lone Sr atom on a substrate-free h-BN monolayer having a single vacancy at an N site | r²SCAN+rVV10 (remark: not checked against measurements) | energy barrier for penetration through the sheet from above, measured from the landing site: 6.05 eV | E$_b$(bottom→top) through the sheet, referenced to the landing site: 6.05 eV
vacancy–impurity complex Si_B–V_N in 2D h-BN (free-standing monolayer) | rev-vdW-DF2 (remark: the conduction band edge is a weakly bound state; such values missed their lab check) | (+2/+1) charge transition level below the CBM: 6.03 eV | (+1/0) charge transition level below the CBM: 4.04 eV | (0/−1) charge transition level below the CBM: 0.36 eV
amorphous Al$_2$O$_3$ with 7.2×10¹⁴ OH/cm², reaction [C5HF6O2]* + Mo(CO)6 → [C5HF6O2]Mo(CO)5* + CO at a full inhibitor layer of hexafluoroacetylacetone (enol) (bound by Hhfac + OH* → C5HO2F6* + H2O; 2.7 per nm²), less one molecule per cell,, in-plane cell area 1.11 nm², pressure of the gas 10 Pa | transition-state theory on HSE06-D3(BJ)//r²SCAN+rVV10 (remark: not checked against measurements; one patch of a glass that a learned potential made; the slab has a lower form; with estimated vibrations) | log₁₀ of the net reaction rate per surface site (s⁻¹) at 150 °C, side reactions ignored: -18.8 | log₁₀ of the net reaction rate per surface site (s⁻¹) at 250 °C, side reactions ignored: -15.3 | log₁₀ of the net reaction rate per surface site (s⁻¹) at 350 °C, side reactions ignored: -12.8
homogeneous gas reaction SiH$_2$Cl$_2$ + H → SiH$_2$Cl + HCl (abstraction by H) | transition-state theory with Eckart tunneling on ωB97M-V//ωB97X-D3(BJ) (remark: part of the path wasn't followed, so the barrier may be higher) | log₁₀ of the rate coefficient in cm³ molecule⁻¹ s⁻¹ at 100 °C in the high-pressure limit: -18.5 | log₁₀ of the rate coefficient in cm³ molecule⁻¹ s⁻¹ at 200 °C in the high-pressure limit: -16.8 | log₁₀ of the rate coefficient in cm³ molecule⁻¹ s⁻¹ at 300 °C in the high-pressure limit: -15.6 | log₁₀ of the rate coefficient in cm³ molecule⁻¹ s⁻¹ at 400 °C in the high-pressure limit: -14.8
sigma-AlTa$_2$ (space group P4$_2$/mnm, tetragonal) | rev-vdW-DF2 | formation energy from the elements: -0.24 eV per atom [expt.: formation enthalpy -34.2 kJ/mol, or -0.118 eV/atom (298 K, Knudsen effusion mass spectrometry)]
unimolecular gas-phase decomposition of Co(CO) to Co + CO | r²SCAN-D4//ωB97X-D3(BJ) (remark: not checked against measurements) | BDE(0 K): 1.60 eV
the aqueous cleavage of the Si-N bond of Si(OH)2-NH in the ring Si(OH)2NH(SiH2NH) (a cluster model of silicon nitride) by F⁻, 3 further explicit waters, etchant at 1 mol/L, associative path | DLPNO-CCSD(T)/CBS//B3LYP-D4 plus ωB97M-V/SMD solvation (remark: this method missed its lab check; ωB97M-V's Si-N barriers are far below those from measured etch rates) | Gibbs free energy of activation ΔG‡ at 25 °C for the greatest climb from the reactants or any previously reached minimum: 38.8 kJ mol⁻¹ | base-10 logarithm of the per-bond Eyring rate in s⁻¹ at 25 °C and an etchant concentration of 1 mol L⁻¹: 6.0
gallium zinc oxide (amorphous, 1 Ga per 1 Zn), Ga atom (bonded to 5 O; 2.95 Å from the defect) at an O vacancy holding one H (charge -1; as H on metal; the missing O was bonded to 2 Ga and 2 Zn; nearest metals Ga at 1.3 Å, Zn at 1.8 Å, Zn at 2.1 Å, Zn at 3.2 Å and Zn at 3.4 Å) | LAK on r²SCAN geometries (remark: such values missed their lab check; a learned potential made the glass; metals trap two of the electrons, and in HSE06 such forms are almost never as stable as charge +1) | ⁷¹Ga C_Q: 21.1 MHz
amorphous InGaZnO4, O atom (bonded to 2 In and 1 Zn; 3.81 Å from the defect) at interstitial H (charge +1; as a hydroxyl; nearest metals Ga at 2.4 Å, In at 2.5 Å, In at 2.7 Å, In at 2.9 Å and In at 3.0 Å) | HSE06 on r²SCAN geometries (remark: such values missed their lab check; a learned potential made the glass) | NQCC C_Q for ¹⁷O: 5.33 MHz
dried amorphous SiO$_2$ surface with strained, exposed Si and a free OH density of 1.4 nm⁻², surface Si atom (bonded to 3 O, and to N of the adsorbate; 1.4 Å below the adsorbate-free surface's top heavy atom) beside reacted Mo(NMe2)4 (split into C6H18MoN3 (on O) and C2H6N (on Si)), surface concentration Γ = 0.69 nm⁻² | r²SCAN on r²SCAN+rVV10 geometries (remark: one small patch, and a learned potential made the glass; the surface is metastable, as it has a lower form; other products may be lower) | ground-state Bader charge of Si: 3.19 e
vacancy on an inner site of S in free-standing monolayer TiS3 | r²SCAN+rVV10 + spin-orbit coupling (remark: a shallow level, mostly set by the cell's size; depends on the cell's size; the same atoms are lower as another defect; such values missed their lab check) | (+1/0) charge transition level above the VBM: 0.25 eV | (+1/0) charge transition level below the CBM: 0.27 eV | (+1/0) transition level referenced to vacuum: -5.34 eV
dissociation of Al(N(CH$_3$)$_2$)(C$_2$H$_5$)$_2$* into Al(C$_2$H$_5$)$_2$* and N(CH$_3$)$_2$* on Al-terminated Al$_3$Ta(110) | harmonic transition-state theory on optB88-vdW//rev-vdW-DF2 (remark: the same calculation in rev-vdW-DF2 missed its lab check on barriers) | 200 °C forward rate constant, log10(k/s⁻¹): 4.7 | 300 °C forward rate constant, log10(k/s⁻¹): 6.2 | 400 °C forward rate constant, log10(k/s⁻¹): 7.3 | log10 of the backward rate constant in site⁻¹ s⁻¹ at 300 °C and unit coverages: 7.6 | log₁₀ of the surface reaction probability per collision from the gas phase at 300 °C: 0.0
interstitial O near the interface of amorphous HfO2 on amorphous In3GaZn2O8, 2.8 Å into the amorphous HfO2 from interface 1, bonded to 3 Hf + 1 O at charge +2, bonded to 3 Hf at charge -2 | HISS (remark: one site in one model; the glass itself may hold the carrier; the defect moves or rebonds away from this site; the same calculation in HSE06 missed its lab check) | +2/0 CTL referenced to the VBM of amorphous In$_3$GaZn$_2$O$_8$: 0.10 eV
the reaction CH2C(O)CC(C)O* + O* → CHC(O)CC(C)O* + OH* on Mo(321) | harmonic transition-state theory on RPBE//rev-vdW-DF2 | log10 of the forward rate coefficient in s⁻¹ per surface site at 200 °C, for unit coverages of the reactants: 1.6 | log10 of the forward rate coefficient in s⁻¹ per surface site at 300 °C, for unit coverages of the reactants: 3.6 | log10 of the forward rate coefficient in s⁻¹ per surface site at 400 °C, for unit coverages of the reactants: 5.0 | log10 of the backward rate constant in site⁻¹ s⁻¹ at 300 °C and unit coverages: 3.6
the gas-phase dissociation SnH2(thf)⁻ (in loosely held pieces) → SnH(thf) + H⁻, thf: tetrahydrofuran | ωB97M-V//ωB97X-D3(BJ) (remark: not checked against measurements) | energy of dissociation at 0 K: 2.74 eV
Si(100)-(2×1), with one H on each dimer atom, reaction Si-H* + Hf(NEtMe)4 → Si-NEtMe* + HfH(NEtMe)3 (Hf(NEtMe)4 = tetrakis(ethylmethylamido)hafnium), 1.18 nm² cell, gas at 10 Pa | transition-state theory on HSE06-D3(BJ)//r²SCAN+rVV10 (remark: r2SCAN+rVV10 missed its lab check on sticking probabilities; a higher saddle may lie on the way; an unconfirmed saddle; crowded by its periodic images; from a constrained structure, not a true saddle; with estimated vibrations) | log10 of the first-order rate constant for reaction of the adsorbed species, in s⁻¹, at 250 °C: 1.2
the reaction CH2N* → CH2* + N* on N/Ti-terminated TiN(100) | rev-vdW-DF2 (remark: a much lower path may exist) | length of the breaking C-N bond in the transition state: 2.44 Å | abs(ν$_{imag}$) at the TS, rigid slab: 267 cm⁻¹ | net atomic Bader charges summed over the adsorbate in the transition state: -1.16 e | zero-point energy correction to the forward activation energy: -0.08 eV
SiTa$_2$V$_3$ (space group P6$_3$/mmc, hexagonal), r2SCAN-relaxed structure | r²SCAN + Boltzmann transport with a constant relaxation time (remark: this method missed its lab check on Hall coefficients for a constant mean free path) | ordinary low-field Hall coefficient R$_H$ for B ∥ a at 295 K (negative for electrons): 3.85 ×10⁻¹⁰ m³/C | low-field ordinary Hall coefficient R$_H$ at 295 K for B ∥ c: -0.694 ×10⁻¹⁰ m³/C | orientation-averaged normal Hall coefficient at 295 K (low field, negative for n-type conduction): 2.34 ×10⁻¹⁰ m³/C
Al_Hf in the Pt(111)–m-HfO$_2$(010)–Pt(111) capacitor stack, monoclinic HfO$_2$ region, 3.1 Å away from the last atomic plane of the electrode at interface 1, bonded to 7×O, 9.4×10¹³ cm⁻² | LAK (remark: one site in one model; the defect moves or rebonds away from this site; run without spin; only its sign was checked against measurements) | change in n-type Schottky barrier height, ΔSBH_n (positive with rising EWF): 0.11 eV
monoclinic HfO$_2$, Mo at an interstitial site (Mo$_\text{i}$), charge -1, spin 1/2, about C1 symmetry, nucleus: Hf with 7 O at 2.12 to 2.27 Å and 1 Mo at 2.53 Å, 2.53 Å from the atom with the most spin | HSE06 (remark: hardly checked against measurements for such a metal; the isotropic part lacks core polarization) | A$_{iso}$(¹⁷⁷Hf): 8.43 MHz | dipolar ¹⁷⁷Hf hyperfine coupling constant T (A∥ = a$_{iso}$ + 2T): -0.65 MHz
[VF$_4$(H$_2$O)$_2$] in aqueous solution, six-coordinate octahedral, total spin 1/2 | ωB97M-V/SMD//B3LYP-D4 with no outer waters | energy of the highest occupied molecular orbital: -10.884 eV | E$_{LUMO}$ (possibly a diffuse state): -1.442 eV | ΔE$_{solv}$ (continuum model): -121.6 kJ mol⁻¹ | dipole magnitude: 12.54 D
loss of one H from AlH$_3$(N(CH$_3$)$_3$)* to form AlH$_2$(N(CH$_3$)$_3$)* and H* on nickel (111) | harmonic transition-state theory on RPBE//rev-vdW-DF2 (remark: it probably has a faster way to split) | 200 °C forward rate constant, log10(k/s⁻¹): 13.0 | 300 °C forward rate constant, log10(k/s⁻¹): 13.0 | 400 °C forward rate constant, log10(k/s⁻¹): 13.1 | log10 of the backward rate constant in site⁻¹ s⁻¹ at 300 °C and unit coverages: 11.4 | log₁₀ of the surface reaction probability per collision from the gas phase at 300 °C: 0.0
AlN(10-10), with one NH2 on each top Al and one H on each top N, surface Al atom (bonded to 4 N; 1.7 Å below the surface's top heavy atom; one of 6 alike) | r²SCAN on r²SCAN+rVV10 geometries | ground-state Bader charge of Al: 2.41 e | final-state Bader charge of Al, including the core-hole charge: 2.73 e
amorphous Ga2O3, H atom (of a hydroxyl; nearest O at 0.970 and 2.32 Å; its O has Ga at 1.90 Å (which has 4 O), Ga at 2.15 Å (5 O)) at interstitial H (charge +1; as a hydroxyl; nearest metals Ga at 2.4 Å, Ga at 2.6 Å, Ga at 2.6 Å, Ga at 3.1 Å and Ga at 3.4 Å) | LAK on r²SCAN geometries (remark: such values missed their lab check, which had only other elements; a learned potential made the glass; includes a lasting rearrangement of the glass) | ²H quadrupole coupling C_Q (eQV_zz/h): 0.287 MHz | electric-field-gradient (EFG) asymmetry η: 0.07